Simulation summary

* CSi in F-43m, C primary knock-on atom (PKA), bonded to 4 Si, 184-atom cell at 0 K, kicked about 3° off [110], 33° from pointing at a bonded neighbour, on a line that passes 0.2 Å from the C atom 3.1 Å ahead: r²SCAN molecular dynamics (remark: not checked against measurements; may depend on what counts as a vacant site) threshold displacement energy for Frenkel pair formation (not necessarily involving the struck atom) 26.0 eV
* N2OSi2, N primary knock-on atom (PKA), sinoite structure, axes c < b < a, bonded to 3 Si, 200-atom cell at 0 K, kicked along [-0.36 -1 0.1], 69° from pointing at a bonded neighbour, on a line that passes 0.2 Å from the O atom 4.1 Å ahead: r²SCAN molecular dynamics (remark: this method missed its lab check in oxides) threshold displacement energy for any permanent damage 16.4 eV, threshold displacement energy for Frenkel pair formation (not necessarily involving the struck atom) 16.4 eV
* GaN in P63mc, Ga primary knock-on atom (PKA), wurtzite structure, bonded to 4 N, 192-atom cell at 0 K, kicked about 3° off [000-1], 69° from pointing at a bonded neighbour, on a line that passes 0.2 Å from the N atom 3.2 Å ahead: r²SCAN molecular dynamics (remark: not checked against measurements; an atom ends near the limit at which its site counts as vacant) threshold displacement energy for Frenkel pair formation (not necessarily involving the struck atom) 49.1 eV
* O2Si, Si primary knock-on atom (PKA), α-quartz structure, bonded to 4 O, 180-atom cell at 0 K, kicked along [0.27 -1 0.73 -0.64], 49° from pointing at a bonded neighbour, on a line that passes 1.2 Å from the O atom 3.3 Å ahead: r²SCAN molecular dynamics (remark: this method missed its lab check in oxides) threshold displacement energy for any permanent damage 34.2 eV